Calculated properties

Task: estimate the DFT-r2SCAN result for the Sc₅SbTe₄ (001) surface (space group No. 87).
Answer: work function 3.2 eV

Q: What does DFT-r2SCAN give for the Sm₂Cr₂Fe₁₅ (101̄1) surface (space group No. 166)?
A: The work function is 3.6 eV.

Task: estimate the DFT-r2SCAN result for the (114) surface of Mn2Fe3Al3 (space group Immm).
Answer: work function 4.6 eV

Q: What does DFT-r2SCAN give for the TbGa₃ (202̄1) surface (space group No. 194)?
A: The work function is 4.1 eV.

Task: estimate the DFT-r2SCAN result for the Ca₃Zn (041) surface (space group No. 63).
Answer: work function 2.8 eV

Task: estimate the DFT-r2SCAN result for the A15 Nb₃Sb (111) surface.
Answer: work function 3.8 eV

Task: estimate the DFT-r2SCAN result for the (103) surface of UIr2Ge2 (space group P4/nmm).
Answer: work function 4.2 eV

Q: What does DFT-r2SCAN give for the PbRhTe (001) surface (space group No. 14)?
A: The work function is 4.6 eV.